DFT results

Calculations on Ru3Nb2Sc [P4/mmm] with r²SCAN yield an ε2^inter(3 eV) of 28 and an ε2^inter(5 eV) of 18.

With r²SCAN, we obtain for In6Sr5Ba [Cmmm] an ε2^inter(0.5 eV) of 52, an ε2^inter(0.75 eV) of 22, an ε2^inter(1 eV) of 16, an ε2^inter(1.25 eV) of 20, an ε2^inter(1.5 eV) of 17 and an ε2^inter(2 eV) of 11.